First-principles data

With rev-vdW-DF2, we obtain for the band of the O-H stretch of hydrogen-bonded OH bonded to Ru and Si (one mode per cell) at the reacting site after the step O-Ru(C5H5)(CO)2* + H2O → O-Ru(OH)(CO)2* + CpH (earlier: RuCpEt(CO)2 binds at O-H and loses Et as C2H6) on Q³ α-cristobalite SiO2(101) surface (4.9 SiOH nm⁻²) (cell area 1.6 nm²) (remark: not checked against measurements; the product may have lower forms) an infrared band strength per cell for out-of-plane polarisation of 51 km/mol.